Simulation summary

vacancy of B beside a vacancy of N in free-standing monolayer h-BN by r²SCAN+rVV10 => stable charge state at midgap Fermi level -1 e